Computed values

According to SCAN+rVV10, Y$_2$MoO$_2$ (I4/mmm) (remark: not the ground state) has a formation energy of -2.00 eV/atom.
According to HSE, YInGa (P3m1) (remark: doubtful: it relaxed to a cell whose proportions differ from the given one's by over 8%) has a formation energy of -0.58 eV/atom.
At the OFR2 level, MnCu$_2$Ga (Fm$\bar{3}$m) shows a formation energy of -0.06 eV/atom.
According to HSE, LiScTe$_2$ (P3m1) has a formation energy of -1.37 eV/atom.
At the GGA-PBEsol level, Mn2FeSi (F-43m) (remark: not the ground state; doubtful) shows a formation energy of -0.43 eV/atom.
At the TM level, Fr$_2$AgSbBr$_2$Cl$_4$ (I4/mmm) shows a formation energy of -1.35 eV/atom.
At the DFT-LDA level, GaAlBP$_3$ (P3m1) shows a formation energy of -0.23 eV/atom.
According to N12, ScPtCu (Cmcm) has a formation energy of -0.72 eV/atom.
At the MACE-MPA-0 (machine-learned potential) level, KNaO (Cmce) shows a formation energy of -1.14 eV/atom.
According to GGA-PBEsol, AcZn$_2$PN$_4$ (I$\bar{4}$2m) has a formation energy of -0.74 eV/atom.
At the TM level, Ba$_2$Sb$_2$O$_7$ (Imma) (remark: doubtful: it includes the strain energy of another functional's geometry) shows a formation energy of -2.23 eV/atom.
According to MACE-MPA-0 (machine-learned potential), CsNCO (R3m) has a formation energy of -1.11 eV/atom.
According to HSE, ScTiSnN (P$\bar{3}$m1) has a formation energy of -1.24 eV/atom.
According to r²SCAN, CaNiZn (Imma) has a formation energy of -0.19 eV/atom.
At the r²SCAN level, HfTi$_3$Si$_2$C$_6$ (P3m1) shows a formation energy of -0.27 eV/atom.
At the optB88-vdW level, W$_7$Ir (Pm$\bar{3}$) (remark: doubtful: it includes the strain energy of another functional's geometry) shows a formation energy of 0.03 eV/atom.
According to r²SCAN, AuAgCl$_6$ (R$\bar{3}$) has a formation energy of -0.34 eV/atom.
According to SevenNet-l3i5 (machine-learned potential), La4SeS3Cl4 (Pm) has a formation energy of -2.27 eV/atom.
According to r²SCAN, Ti4C2PS (P-6m2) has a formation energy of -1.32 eV/atom.
According to vdW-DF3-opt2, Hg$_2$Be$_4$S$_3$Se$_3$ (P3m1) has a formation energy of -0.64 eV/atom.
According to rev-vdW-DF2, SnHfO3 (R3m) (remark: doubtful: it includes the strain energy of another functional's geometry) has a formation energy of -2.76 eV/atom.
According to HSE, ZnPt2In (Pmm2) has a formation energy of -0.60 eV/atom.
At the r²SCAN level, SrMg$_5$P$_4$ (P$\bar{3}$m1) shows a formation energy of -0.96 eV/atom.
At the GGA-PBEsol level, La3Cd2Sn2 (Immm) shows a formation energy of -0.59 eV/atom.
According to SevenNet-0 (machine-learned potential), Rh$_2$LiSi$_2$ (P4/mbm) has a formation energy of -0.78 eV/atom.
According to GGA-PBEsol, Mo$_3$IrPt$_2$ (P4/mmm) has a formation energy of -0.30 eV/atom.
At the GGA-PBEsol level, Ca2CdZnO4 (I-42m) shows a formation energy of -2.03 eV/atom.
According to r²SCAN, CaZrRhAl (F$\bar{4}$3m) has a formation energy of -0.43 eV/atom.
According to LAK, SnPbGeSi (I2$_1$2$_1$2$_1$) (remark: doubtful: it includes the strain energy of another functional's geometry) has a formation energy of 0.22 eV/atom.
According to SOGGA, Co$_2$Ni$_2$GePb (P4mm) has a formation energy of 0.14 eV/atom.
At the PET-MAD-S 1.6 (machine-learned potential) level, HfZrS$_2$Te$_2$ (P3m1) (remark: doubtful: it includes the strain energy of another functional's geometry) shows a formation energy of -1.43 eV/atom.
According to PET-OMat-S (machine-learned potential), InPd$_2$Ga (Cmcm) has a formation energy of -0.51 eV/atom.